Simulation summary

## Ga-Zn-O in the amorphous phase (Ga:Zn at. ratio 1:5), Zn atom (neighbours O at 1.95, 1.98, 1.99 and 2.09 Å; nearest metal Zn at 2.81 Å; 2.42 Å from the defect) at interstitial H (charge +1; as a hydroxyl; nearest metals Zn at 2.4 Å, Zn at 2.5 Å, Zn at 2.5 Å, Zn at 2.6 Å and Zn at 2.6 Å)
LAK ΔSCF on r2SCAN geometries results
remark: not checked against measurements; a learned potential made the glass; without the cell's charged background, about 0.2 eV higher per unit of positive charge
Zn 2p core-level shift (CLS) from the mean Zn binding energy in the pristine film: 0.47 eV